formula	system	theory	remark	result
HCOOH(ad) → HCOO(ad) + H(ad) on Cp/Rh(111) (Cp precoverage 1.3 × 10¹⁴ cm⁻²)	1.57 nm² cell	rev-vdW-DF2	not checked against measurements	surface reaction energy ΔE, each adsorbate in its own cell -0.80 eV
elementary step CH3CH2NH2* → CH2CH2NH2* + H* at the Co/Si-terminated (110) surface of CoSi2	-	r²SCAN+rVV10//rev-vdW-DF2	not checked against measurements	surface reaction energy ΔE, each adsorbate in its own cell -0.19 eV
the reaction cyclo[CH2CH2CH2CH2CH2CH2]* → cyclo[CH2CH2CH2CH2CH2CH]* + H* on Ir(100)	-	rev-vdW-DF2	not checked against measurements	surface reaction energy ΔE, each adsorbate in its own cell -0.34 eV
the reaction HCOOH* → HCO* + OH* on Ru(0001) precovered with 2.9 PF3 per nm²	1.02 nm² cell	r²SCAN+rVV10//rev-vdW-DF2	not checked against measurements	surface reaction energy ΔE, each adsorbate in its own cell -0.52 eV
the reaction SiBr2I* → SiBrI* + Br* on Sc/Si-terminated ScSi(010) (axes c < a < b)	-	RPBE//rev-vdW-DF2	not checked against measurements	surface reaction energy ΔE, each adsorbate in its own cell -1.14 eV
Si3N4 (amorphous, surface NH2: 4.3 nm⁻², surface NH: 4.3 nm⁻²)	etch step (*N)2(*NH)SiF + HCl(g) → (*N)(*NH)SiClF + *NH (HCl breaking the Si-N back bond (to *N)), at the Si that starts bonded to F at 1.61, N at 1.70, N at 1.78 and N at 1.82 Å, whose 1.78 Å bond breaks, 1.16 nm² cell	HSE06-D3(BJ)//r²SCAN+rVV10	not checked against measurements; one patch of a glass that a learned potential made; one site of one small amorphous model; the surface is metastable, as it has a lower form	product energy relative to the separated reactants at the best site found -1.57 eV
otherwise hydrogen-terminated Si(001)-2×1 surface	reaction Ga(CH3)2* + H* → GaCH3* + CH4(g) (elimination from an adsorbed fragment; the group's CH3 leaves with the other site's H, and its Ga atom bonds to that site) at the two atoms of one dimer (Si-Ga(CH3)2 and Si-H), 2.36 nm² cell	RPBE//r²SCAN+rVV10	not checked against measurements	reaction energy ΔE with the products at infinite separation 0.48 eV; energy change to the adsorbed products, before desorption 0.64 eV; desorption energy of the gas-phase product -0.16 eV